{"compound": "PbRhF6", "space_group": "R-3", "method": "DFT-PBEsol", "density of states within about 0.2 eV of the Fermi energy [states/eV per atom]": 0.831, "spin polarization ratio near the Fermi energy [%]": -86.21, "Hill shear modulus [GPa]": 9.77, "Young's modulus (Voigt–Reuss–Hill average) [GPa]": 23.52, "elastic tensor component C11 [GPa]": 22.63, "elastic tensor component C12 [GPa]": 0.85}
{"compound": "orthorhombic YZr3N4", "space_group": "Cmmm", "method": "DFT-PBEsol", "density of states within about 0.2 eV of the Fermi energy [states/eV per atom]": 0.271}
{"compound": "cubic CsRbMg2Cl6", "space_group": "Fm-3m", "method": "r2SCAN+D3(BJ)-ATM", "m_e* [m_e]": 0.38}
{"compound": "monoclinic K4H2ClBr", "space_group": "P2/m", "system": "+3% isotropic strain within the (001) plane", "method": "PBEsol+D3", "remark": "without LO-TO splitting", "top zone-centre optical mode [1/cm]": 583}